Calculated properties

Q: What does GLLB-SC give for a 2D slab of ZrSSe?
A: The average electron effective mass is 0.45 m_0.

Q: What does DFT (PBEsol) give for scandium oxide (space group R-3)?
A: The density is 3.775 g/cm3, the mean nearest-neighbor separation is 2.051 Å, the a is 5.360 Å, the lattice parameter c is 14.63 Å and the shortest Sc–X distance (X any atom) is 2.036 Å.
Measurements on Sc2O3 (Ia-3) find a density of 3.86 g/cm³ (calculated theoretical (pore-free) density).

Task: estimate the DFT (PBE) result for zinc-blende ZnTe.
Answer: hole eff. mass (directional harmonic avg.) 0.194 m_0
When it is measured, the hole mass is 0.65 m_e (zincblende).

Q: What does HSE06@PBE give for aluminum orthoborate (space group R-3c) (on the lattice of GaBO3)?
A: The computed bandgap is 6.94 eV.